When an O atom (bonded to Mo, and to Hf of the surface) of intact adsorbed MoO2Cl2 on fluorinated monoclinic HfO2(-111), with 18.3 F per nm² (coverage 0.76 per nm²) is calculated with r²SCAN+rVV10 (remark: the surface is metastable, as it has a lower form; a bond of the surface opens), the bond length O-Mo is 1.75 Å, the bond length O-Hf (to the surface) is 2.18 Å and the height above the adsorbate-free surface's top heavy atom is 0.0 Å.
When an O atom (bonded to Mo, and to Ir of the surface) of intact adsorbed MoO2Cl2 on Ir(111) with a quarter monolayer of O adsorbed at fcc hollows in a (2×2) pattern (coverage 0.98 per nm²) is calculated with r²SCAN+rVV10 (remark: a bond of the surface opens), the bond length O-Mo is 1.81 Å, the bond length O-Ir (to the surface) is 2.01 Å and the height above the adsorbate-free surface's top heavy atom is 0.8 Å.